Simulation summary

Hf2Ti2GeSi7 [C2], Al substituting for Ge, 1 in 4 by GGA-PBEsol -> substitution energy E$_{sub}$ 0.31 eV
1T-S$_2$Ta, Pb replacing Ta, 1-in-18 replacement by optB86b-vdW (remark: doubtful: it includes the strain energy of another functional's geometry) -> substitution energy E$_{sub}$ 3.80 eV
Ba$_2$Hf$_2$O$_7$Sr [I4/mmm, tetragonal], La replacing Ba, 1-in-4 replacement by GGA-PBEsol -> substitution energy E$_{sub}$ 0.83 eV
AlInO$_2$ [R$\bar{3}$m, rhombohedral], Si replacing Al, 1-in-7 replacement by r²SCAN (remark: doubtful) -> substitution energy E$_{sub}$ 1.61 eV
In8Te4Se3S [P3m1], Br substituting for Te (site 1 of 4), 1 in 12 by HSE06+D3(BJ) (remark: doubtful: it includes the strain energy of another functional's geometry) -> substitution energy E$_{sub}$ 0.41 eV
Mg$_7$RuY$_3$ [P6$_3$/mmc, hexagonal], Ir replacing Ru, 1-in-4 replacement by GGA-PBEsol -> substitution energy E$_{sub}$ -0.98 eV
RuAl2 [I4/mmm], Pt substituting for Al, 1 in 18 by DFT-LDA (remark: doubtful: it includes the strain energy of another functional's geometry) -> substitution energy E$_{sub}$ 0.39 eV
HfIr$_2$Zn [Fm$\bar{3}$m, cubic], Ga replacing Zn, 1-in-8 replacement by GGA-PBEsol (remark: doubtful) -> substitution energy E$_{sub}$ -0.13 eV
Al$_3$U [Pm$\bar{3}$m, cubic], Si replacing Al, 1-in-24 replacement by HSE (remark: not the ground state; doubtful) -> substitution energy E$_{sub}$ -0.09 eV
Ba2SrGa [P4/mmm], La substituting for Ba, 1 in 16 by vdW-DF (remark: doubtful: it includes the strain energy of another functional's geometry) -> substitution energy E$_{sub}$ 0.23 eV
MoSi2-type PdTi$_2$, Sr replacing Ti, 1-in-18 replacement by MACE-MPA-0 (machine-learned potential) -> substitution energy E$_{sub}$ 3.15 eV
Zr [Fm$\bar{3}$m, cubic], substitutional W atom, 1-in-27 replacement by GGA-PBEsol -> substitution energy E$_{sub}$ 1.27 eV
CsZn2BO3Cl2 [R32], F substituting for O, 1 in 12 by HSE -> substitution energy E$_{sub}$ 2.51 eV
Ge$_2$Si$_3$ [I4$_1$, tetragonal], Ga replacing Si (next to 1 Ge and 3 Si), 1-in-24 replacement by r2SCAN+SOC (remark: doubtful: it includes the strain energy of another functional's geometry) -> substitution energy E$_{sub}$ 0.48 eV
A15 GeMo$_3$, Cu replacing Ge, 1-in-8 replacement by DFT-LDA (remark: doubtful: it includes the strain energy of another functional's geometry) -> substitution energy E$_{sub}$ 0.89 eV
ScTeZr [P4/nmm, tetragonal], In replacing Sc, 1-in-8 replacement by r²SCAN -> substitution energy E$_{sub}$ 2.59 eV
MgZr5In6 [P-1], Ti substituting for Zr (next to 8 In, 1 Mg and 3 Zr), 1 in 10 by SevenNet-0 (machine-learned potential) -> substitution energy E$_{sub}$ 0.44 eV
InN$_3$Sc$_4$ [P6$_3$/mmc, hexagonal], Ta replacing Sc (3-fold site), 1-in-24 replacement by r²SCAN (remark: doubtful) -> substitution energy E$_{sub}$ 1.46 eV
Al$_7$Cu [Cm, monoclinic], Pb replacing Al (next to 8 Al and 4 Cu), 1-in-42 replacement by PET-OMAD-S (machine-learned potential) -> substitution energy E$_{sub}$ 1.36 eV
CdS$_2$TeZn$_2$ [Imm2, orthorhombic], Br replacing Te, 1-in-5 replacement by HSE (remark: doubtful: it includes the strain energy of another functional's geometry) -> substitution energy E$_{sub}$ 0.53 eV
wurtzite CdSe [P63mc], Sn substituting for Se, 1 in 18 by r²SCAN -> substitution energy E$_{sub}$ 3.70 eV
Cu2InAlO4 [Pmma], Mg substituting for Cu (site 1 of 2), 1 in 8 by r²SCAN -> substitution energy E$_{sub}$ -0.92 eV
AlCo$_2$Fe [Fm$\bar{3}$m, cubic], In replacing Fe, 1-in-8 replacement by HSE (remark: doubtful: it includes the strain energy of another functional's geometry) -> substitution energy E$_{sub}$ 2.13 eV
BaBi$_2$Pd$_4$ [P4$_2$/mnm, tetragonal], Pb replacing Bi, 1-in-8 replacement by r2SCAN+rVV10+SOC (remark: doubtful: it includes the strain energy of another functional's geometry) -> substitution energy E$_{sub}$ 0.10 eV
Ag$_5$BiSc$_6$ [C2/m, monoclinic], Lu replacing Sc (next to 6 Ag, 2 Bi and 6 Sc), 1-in-12 replacement by HSE (remark: doubtful: it includes the strain energy of another functional's geometry) -> substitution energy E$_{sub}$ 0.00 eV
Ag$_2$AlGaSe$_4$ [I$\bar{4}$, tetragonal], Sn replacing Al, 1-in-4 replacement by r²SCAN -> substitution energy E$_{sub}$ 2.38 eV
ScIr6Si4 [P-6m2], As substituting for Si (6-fold site), 1 in 12 by HSE (remark: doubtful: it includes the strain energy of another functional's geometry) -> substitution energy E$_{sub}$ 1.13 eV
Co$_3$IrMoNi$_3$ [P$\bar{4}$m2, tetragonal], Fe replacing Ni (next to 4 Co, 4 Ir and 4 Ni), 1-in-12 replacement by PET-OMat-S (machine-learned potential) -> substitution energy E$_{sub}$ -0.25 eV
SnSiGe2 [P-4m2], Pb substituting for Si (site 2 of 2), 1 in 6 by HSE (remark: doubtful: it includes the strain energy of another functional's geometry) -> substitution energy E$_{sub}$ 0.49 eV
rutile IrO$_2$, Ti replacing Ir, 1-in-8 replacement by GGA-PBEsol -> substitution energy E$_{sub}$ -6.30 eV
GeI$_2$Sr$_4$Te [P2/m, monoclinic], As replacing Ge, 1-in-4 replacement by HSE -> substitution energy E$_{sub}$ -1.47 eV
BaZn2Ga6 [P4/mmm], Li substituting for Ga (10-fold site), 1 in 24 by GGA-PBEsol -> substitution energy E$_{sub}$ -0.76 eV